DFT-r2SCAN predicts that layered hexagonal GaN doped with 16.7 cat% La, held flat (epitaxially strained to the (0001) plane of the wurtzite phase at 0% biaxial strain, single Ga40La8N48 SQS) (remark: not checked against measurements) has a lattice parameter a of 3.322 Å and a lattice parameter c of 5.582 Å.
RPBE//rev-vdW-DF2 predicts that cleavage of chlorine from surface-bound Ta(CH3)3Cl, with Ta(CH3)3 and Cl both staying adsorbed, on Al3Ta(110) terminated by aluminum (remark: this method puts whole depositions too far uphill) has a reaction energy E_rxn, non-interacting separate adsorbates of 0.12 eV.
ωB97M-V/SMD//B3LYP-D4 gives the aqueous cleavage of the Si-Si bond of SiH2(OH)-SiH2BH3⁻ (a cluster model of boron-doped silicon) by HF2⁻ (explicit solvation by 3 further H2O, 1 mol dm⁻³ etchant, by an associative mechanism) (remark: this method missed its lab check; no saddle was found, so a constrained structure stands in for it; continuum solvation is poor at so high a charge) an activation free energy from the separated reactants to the first transition state (Si–F bond formation) at 25 °C of 54.2 kJ mol⁻¹.
scalar-relativistic r2SCAN predicts that a pair of neutral P and Sr atoms in vacuum (lowest-energy electronic solution found, vs. two non-interacting atoms) (remark: not checked against measurements) has a two-body interaction energy at 1.1 Å separation of 79.37 eV, a two-body interaction energy at 1.2 Å separation of 52.21 eV, a two-body interaction energy at 1.3 Å separation of 34.30 eV, a two-body interaction energy at 1.4 Å separation of 22.66 eV, a two-body interaction energy at 1.5 Å separation of 15.09 eV and a two-body interaction energy at 1.6 Å separation of 10.01 eV.
r2SCAN+rVV10 gives the reaction Si-F + HBr → Si-Br + HF of one molecule with one Si-F bond in amorphous fluorinated silicon oxide (SiOF) with 7 at.% fluorine (simulation cell Si36F8O68) (at one 1.59 Å bond picked for a low transition state, with the attacked Si bonded to 1 F and 3 O, and the leaving F to 1 Si, with the molecule beside it, before it reacts) (remark: the glass is a bond-switching model) a Bader atomic charge Q of the attacked silicon centre of 3.28 e, a net Bader charge on the departing F of -0.86 e, an AIM charge on the bromine atom from the reactant molecule of -0.10 e and a transferred-H Bader charge of 0.14 e.
rev-vdW-DF2 predicts that Hf_Zr defect in a free-standing 1T-ZrS2 monolayer (remark: such values missed their lab check) has a charge-state transition level (2+/0) referenced to the VBM of -0.58 eV, a charge-state transition level (2+/0) under the CBM of 1.71 eV and an absolute (+2/0) transition level (vacuum level = 0) of -7.17 eV.
scalar-relativistic r2SCAN gives a pair of neutral W and Ir atoms in vacuum (lowest-energy electronic state found) a highest occupied orbital eigenvalue εH at 1.6 Å of -3.73 eV, a highest occupied orbital eigenvalue εH at 1.8 Å of -4.04 eV and a highest occupied orbital eigenvalue εH at 2 Å of -4.31 eV.
LAK on r2SCAN geometries predicts that a Ga atom (bonded to 4 O; 3.64 Å from the defect) at an O vacancy (charge 0; the missing O was bonded to 1 In and 3 Ga; nearest metals Ga at 1.8 Å, Ga at 2.3 Å, Ga at 2.3 Å, In at 2.4 Å and Ga at 3.6 Å) in InGaZnO4 in the amorphous phase (remark: such values missed their lab check; a learned potential made the glass; it may ionize in a larger cell) has a gallium-71 quadrupolar coupling C_Q of 19.9 MHz.